Calculated properties

| formula | symmetry | system | theory | result |
|---|---|---|---|---|
| lutetium orthovanadate | C2/c, no. 15 | Ir on the vanadium site (Ir(V)), 1 in 4 | r²SCAN | substitution energy 8.22 eV |
| Y4CS3 | I4/mmm, no. 139 | Cl on the S site (Cl(S)) (site 1 of 2), 1 in 12 | DFT-LDA | density of states within about 0.4 eV of the Fermi level 0.324 states/eV per atom |
| Zr2NbSi2 | P4/mbm, no. 127 | (1 0 1) face, 11.4 Å film | r²SCAN | work function 3.61 eV |
| ordered GaSe0.5S0.5 | P-3m1, no. 164 | two-dimensional structure, 3 layers | HSE06@PBE | calculated band gap 2.46 eV |
| NpSe3 | P2_1/m, no. 11 | two-dimensional structure, 1 layer | rVV10 | mean distance to the nearest neighbour 2.658 Å; height between the outermost atoms 6.353 Å; lattice constant a 4.111 Å; lattice constant b 5.720 Å |
| Sc2Nb2Fe2Si3Ge | Cm, no. 8 | - | v2-sregTM | calculated band gap 0.00 eV |
| LaIr | P63/mmc | Ba substituting for La, 1 in 16 | PET-MAD-S 1.6 (machine-learned potential) | substitution energy 1.72 eV |
| NaIBr2 | P6_3/mmc, no. 194 | - | DFT-LDA | mean electron mass 0.39 electron masses |
| SrNi4SbAs2 | P4/mmm | neutral H interstitial, 32-atom cell | SOGGA | density of states within about 0.4 eV of the Fermi level 0.666 states/eV per atom |
| strontium nitride fluoride | - | (001)-oriented slab, about 13 Å thick, with H for the outermost F | r²SCAN | electron affinity 1.10 eV |
| V4MoPt5 | P4/mmm, no. 123 | (1 1 0) face, 7.6 Å film | r²SCAN | density of states within about 0.2 eV of the Fermi level 1.083 states/eV per atom |
| LaYO4 | Cm, no. 8 | (0 1 0) face, 5.9 Å film | r2SCAN+D3(BJ) | ionization potential 3.89 eV |